DFT results

## Mg$_{3}$Zn$_{4}$O$_{7}$ (Imm2, #44), Ca incorporated on the Mg sublattice (Ca$_\text{Mg}$) (site 2 of 2), site fraction 1/6
PBEsol+D3 results
remark: doubtful: it includes the strain energy of another functional's geometry
ΔE$_{sub}$: -0.38 eV

## mitrofanovite Pt$_{3}$Te$_{4}$, Ag incorporated on the Pt sublattice (Ag$_\text{Pt}$) (next to 3 Pt and 3 Te), site fraction 1/12
DFT (r2SCAN) results
ΔE$_{sub}$: 1.23 eV

## Au$_{2}$In (I4/mmm, #139), Ni incorporated on the Au sublattice (Ni$_\text{Au}$), site fraction 1/18
optPBE-vdW results
ΔE$_{sub}$: 0.55 eV

## WRh3 (P63/mmc), Fe substituting for Rh, 1 in 18
DFT (PBEsol) results
ΔE$_{sub}$: 0.39 eV

## rhombohedral LAO, Ti incorporated on the La sublattice (Ti$_\text{La}$), site fraction 1/8
r2SCAN+D3(BJ) results
remark: doubtful: the run may have ended in a false, metastable or unconverged electronic or spin state
ΔE$_{sub}$: 4.75 eV

## MnFeCo2Ni4 (P-4m2), Mo substituting for Mn, 1 in 4
MACE-MPA-0 (machine-learned potential) results
ΔE$_{sub}$: 0.40 eV

## La$_{5}$PdCu$_{2}$ (Fmmm, #69), Au incorporated on the Pd sublattice (Au$_\text{Pd}$), site fraction 1/4
DFT (r2SCAN) results
remark: doubtful: it includes the strain energy of another functional's geometry
ΔE$_{sub}$: -0.20 eV

## MnP-type platinum silicide, Re incorporated on the Pt sublattice (Re$_\text{Pt}$), site fraction 1/16
optB86b-vdW results
remark: doubtful: it includes the strain energy of another functional's geometry
ΔE$_{sub}$: 0.65 eV

## Li2BeSiTe4 (I-4), B substituting for Be, 1 in 4
BEEF-vdW results
ΔE$_{sub}$: 2.78 eV

## WAlO$_{4}$ (C2/m, #12), Mo incorporated on the Al sublattice (Mo$_\text{Al}$), site fraction 1/8
r2SCAN+D3(BJ) results
remark: doubtful: the cells may differ in a second way, such as a distortion that only some of them made, so their differences needn't come from the stated change
ΔE$_{sub}$: 4.66 eV

## La$_{2}$O (P4/mmm, #123), P incorporated on the O sublattice (P$_\text{O}$), site fraction 1/8
hybrid DFT (HSE06) results
ΔE$_{sub}$: 2.97 eV

## Pd$_{2}$Ge (P31m, #157), Mn incorporated on the Ge sublattice (Mn$_\text{Ge}$) (site 1 of 2), site fraction 1/9
DFT (PBEsol) results
ΔE$_{sub}$: 2.10 eV